Simulation summary

[r²SCAN] GaZnAgSe₃ (Cm): theoretical energy band gap = 0.5 eV
[r²SCAN] Bi₂CaLi₄ (R3̄m): volume = 23 A^3/atom
[PET-MAD-S 1.6 (machine-learned potential)] ordered Cd₀.₈₇₅Hg₀.₁₂₅Se (P3m1): enthalpy of formation = -0.7 eV per atom
[LDA] CuIn3Sb2S2 (P-4m2) (remark: without LO-TO splitting): maximum zone-center phonon frequency (no LO-TO splitting) = 274 cm^-1